[HSE06 hybrid DFT] beta-Si3N4, C(N), in its lowest form at each charge (remark: the supercell may bias an open shell's anisotropy; not checked against measurements): CTL (+1/0) referenced to the valence band edge, cell volume changed hydrostatically by -1.5% = 1.207 eV, CTL (+1/0) referenced to the valence band edge, cell volume changed hydrostatically by +1.5% = 1.074 eV, thermodynamic transition level ε(+1/0) relative to the valence band maximum under -2% biaxial strain in the (001) plane = 1.060 eV, thermodynamic transition level ε(+1/0) relative to the valence band maximum under +2% biaxial strain in the (001) plane = 1.278 eV, (+1/0) charge transition level above the VBM at -1% strain under uniaxial stress along [100], most favorable defect orientation = 1.121 eV, (+1/0) charge transition level above the VBM at +1% strain under uniaxial stress along [100], most favorable defect orientation = 1.154 eV
[HSE06 hybrid DFT] 4H-SiC, v(Si)-O(C) pair, in its lowest form at each charge (remark: not checked against measurements): CTL (+1/0) referenced to the valence band edge, cell volume changed hydrostatically by -1.5% = 0.993 eV, CTL (+1/0) referenced to the valence band edge, cell volume changed hydrostatically by +1.5% = 1.054 eV, thermodynamic transition level ε(+1/0) relative to the valence band maximum under -2% biaxial strain in the (001) plane = 0.901 eV, thermodynamic transition level ε(+1/0) relative to the valence band maximum under +2% biaxial strain in the (001) plane = 0.980 eV, (+1/0) charge transition level above the VBM at -1% strain under uniaxial stress along [100], most favorable defect orientation = 0.956 eV, (+1/0) charge transition level above the VBM at +1% strain under uniaxial stress along [100], most favorable defect orientation = 1.001 eV
[HSE06 hybrid DFT] wurtzite AlN (space group P63mc), interstitial O, in its lowest form at each charge (remark: the same atoms are lower as another defect; not checked against measurements): CTL (+1/0) referenced to the valence band edge, cell volume changed hydrostatically by -1.5% = 1.050 eV, CTL (+1/0) referenced to the valence band edge, cell volume changed hydrostatically by +1.5% = 1.103 eV, thermodynamic transition level ε(+1/0) relative to the valence band maximum under -2% biaxial strain in the (001) plane = 0.970 eV, thermodynamic transition level ε(+1/0) relative to the valence band maximum under +2% biaxial strain in the (001) plane = 1.081 eV, (+1/0) charge transition level above the VBM at -1% strain under uniaxial stress along [100], most favorable defect orientation = 1.081 eV, (+1/0) charge transition level above the VBM at +1% strain under uniaxial stress along [100], most favorable defect orientation = 1.095 eV
[HSE06 hybrid DFT] orthorhombic HfO2 (space group Pca2_1), v(O)-N(O) pair, in its lowest form at each charge (remark: the supercell may bias an open shell's anisotropy; its two charges lie on unlike sites or axes; not checked against measurements): CTL (0/-1) referenced to the valence band edge, cell volume changed hydrostatically by -1.5% = 4.146 eV, CTL (0/-1) referenced to the valence band edge, cell volume changed hydrostatically by +1.5% = 4.145 eV, thermodynamic transition level ε(0/-1) relative to the valence band maximum under -2% biaxial strain in the (001) plane = 4.262 eV, (0/-1) charge transition level above the VBM at -1% strain under uniaxial stress along [100] = 4.147 eV, (0/-1) charge transition level above the VBM at +1% strain under uniaxial stress along [100] = 4.140 eV
[HSE06 hybrid DFT] diamond cubic Si (space group Fd-3m), Mn on Si's site, in its lowest form at each charge: CTL (0/-1) referenced to the valence band edge, cell volume changed hydrostatically by -1.5% = 0.631 eV, CTL (0/-1) referenced to the valence band edge, cell volume changed hydrostatically by +1.5% = 0.625 eV, (0/-1) transition level above the valence band maximum under -2% biaxial (001) in-plane strain, for the lowest-energy orientation = 0.650 eV, (0/-1) transition level above the valence band maximum under +2% biaxial (001) in-plane strain, for the lowest-energy orientation = 0.393 eV
[HSE06 hybrid DFT] β-Ga2O3 (space group C2/m), As(O), in its lowest form at each charge (remark: its two charges lie on unlike sites or axes; not checked against measurements): CTL (+1/-1) referenced to the valence band edge, cell volume changed hydrostatically by -1.5% = 3.069 eV, CTL (+1/-1) referenced to the valence band edge, cell volume changed hydrostatically by +1.5% = 3.055 eV, thermodynamic transition level ε(+1/-1) relative to the valence band maximum under -2% biaxial strain in the (001) plane = 2.823 eV, thermodynamic transition level ε(+1/-1) relative to the valence band maximum under +2% biaxial strain in the (001) plane = 3.220 eV, (+1/-1) charge transition level above the VBM at -1% strain under uniaxial stress along [100] = 3.005 eV, (+1/-1) charge transition level above the VBM at +1% strain under uniaxial stress along [100] = 3.114 eV
[HSE06 hybrid DFT] alpha-Al2O3, Sb(Al), in its lowest form at each charge (remark: the supercell may bias an open shell's anisotropy; not checked against measurements): CTL (0/-1) referenced to the valence band edge, cell volume changed hydrostatically by -1.5% = 6.917 eV, CTL (0/-1) referenced to the valence band edge, cell volume changed hydrostatically by +1.5% = 6.728 eV, thermodynamic transition level ε(0/-1) relative to the valence band maximum under -2% biaxial strain in the (001) plane = 6.924 eV, thermodynamic transition level ε(0/-1) relative to the valence band maximum under +2% biaxial strain in the (001) plane = 6.480 eV, (0/-1) charge transition level above the VBM at -1% strain under uniaxial stress along [100] = 6.840 eV, (0/-1) charge transition level above the VBM at +1% strain under uniaxial stress along [100] = 6.762 eV
[HSE06 hybrid DFT] monoclinic ZnGaInO4 (space group P2/m), F(i)-Sn(Ga) pair, with its cations ordered, in its lowest form at each charge (remark: the supercell may bias an open shell's anisotropy; not checked against measurements): CTL (+1/0) referenced to the valence band edge, cell volume changed hydrostatically by -1.5% = 0.561 eV, CTL (+1/0) referenced to the valence band edge, cell volume changed hydrostatically by +1.5% = 0.726 eV, thermodynamic transition level ε(+1/0) relative to the valence band maximum under -2% biaxial strain in the (001) plane = 0.693 eV, thermodynamic transition level ε(+1/0) relative to the valence band maximum under +2% biaxial strain in the (001) plane = 0.549 eV, (+1/0) charge transition level above the VBM at -1% strain under uniaxial stress along [100] = 0.646 eV, (+1/0) charge transition level above the VBM at +1% strain under uniaxial stress along [100] = 0.643 eV